First-principles data

formula, symmetry, method, wavelength of the reflectance dip [nm], dip reflectivity R_dip [%]
BaNiCuAs2, I-4m2, r2SCAN meta-GGA, 520, 25